Simulation summary

## Li3BO (R-3m), (0001) surface
r²SCAN results
surface energy: 0.38 J/m2

## Cd<sub>4</sub>BeSe<sub>5</sub>(132) (I-4)
r2SCAN+rVV10 results
surface energy: 0.50 J/m2

## zinc-blende GeSi (F-43m), (111) surface
r²SCAN results
remark: may be polar
surface energy: 1.59 J/m2

## gallium(II) oxide(210) (Pnnm)
r²SCAN results
surface energy: 1.10 J/m2

## Ba<sub>2</sub>FeSbO<sub>6</sub>(210) (Fm-3m)
r2SCAN+U results
surface energy: 1.23 J/m2

## Al<sub>2</sub>BiAs(110) (I-42d)
r2SCAN+rVV10 results
surface energy: 0.73 J/m2

## In<sub>4</sub>GeTe<sub>5</sub>(110) (I4/m)
r2SCAN+rVV10 results
surface energy: 0.43 J/m2

## ZnGaTiN<sub>3</sub>(001) (P2<sub>1</sub>)
r²SCAN results
surface energy: 1.66 J/m2

## Ta<sub>3</sub>B<sub>2</sub>(301) (P4/mbm)
r²SCAN results
surface energy: 3.54 J/m2

## Cs<sub>2</sub>AgGaBr<sub>4</sub>Cl<sub>2</sub>(111) (I4/mmm)
r2SCAN+rVV10 results
surface energy: 0.25 J/m2

## CsHg<sub>2</sub>Cl<sub>5</sub>(023) (P2<sub>1</sub>/m)
r2SCAN+rVV10 results
surface energy: 0.20 J/m2

## NaSbSe<sub>2</sub>(210) (Fd-3m)
r²SCAN results
surface energy: 0.21 J/m2